{"formula": "Hf6CrBi2", "sg": "P-62m, no. 189", "xc": "DFT (r2SCAN)", "states at the Fermi level per eV per atom of its element (Hf 5d)": 0.63, "states at the Fermi level per eV per atom of its element (Cr 3d)": 0.67, "states at the Fermi level per eV per atom of its element (Bi 6s)": 0.003, "states at the Fermi level per eV per atom of its element (Bi 6p)": 0.069}